Calculated properties

Formula; Space group; System; Functional; Remark; Result; lab value
S2 Ta1; -; Sc_Ta in a sheet, +4% in-plane biaxial strain, 1 in 12 substituted; r2SCAN+SOC; doubtful: it includes the strain energy of another functional's geometry; substitution energy -1.44 eV; -
As5 In6 Sb1; P31m; -; MACE-MPA-0 (machine-learned potential); -; bulk modulus 49 GPa; -
Hf2Ti2NbC2N3; Imm2; -; r2SCAN; -; mean distance from C to its 6 nearest neighbours 2.211 Å; -
hcp Ag; P63/mmc; (0001) surface, 9.7 Å film; PBE+SOC; -; density of states within about 0.2 eV of the Fermi level 0.301 states/eV per atom; -
(110) Mo1 Re1 S2 Te2 surface; Imm2; film thickness 10.2 Å; PBE; -; electron affinity 4.41 eV; -
Cr1 Ge1 Te3; -; neutral V_Te in a sheet, 30-atom supercell; r2SCAN; -; "height between the outermost atoms 3.557 Å; mean outward shift of the defect site's first shell of neighbours -0.013 Å; largest shift of a host atom 0.557 Å"; -
(010) Al2 Ga1 N3 surface; Imm2; film thickness 14.1 Å; PBE+D3(BJ); -; ionization energy 5.63 eV; -
B2 CoFe; Pm-3m; -; WC; -; "density of states within about 0.2 eV of the Fermi level 0.661 states/eV per atom; spin polarisation near the Fermi level -54.96 %; largest spin moment on one atom 2.799 μB"; ordered moment = 2.9 μB (for Fe)
(10-10) C3 Ta2 Zr1 surface; P-3m1; film thickness 5.5 Å; optB88-vdW; -; density of states within about 0.2 eV of the Fermi level 0.537 states/eV per atom; -
Cd1 O3 S1 Zn3; Pm; Ag_Cd, +1.5% biaxial strain in the (001) plane (indexed on the ordered cell), 1 in 4; PBEsol; -; "net spin moment of the cell 1 μB; largest spin moment on one atom 0.266 μB"; -
TiRuGe; P4/nmm; (001) surface, 18.2 Å film; PBE; doubtful: it includes the strain energy of another functional's geometry; surface energy 0.89 J/m²; -
2H-WSSe; -; nanosheet, 2L; PBE+D3(BJ); -; electron effective mass 0.60 electron masses; -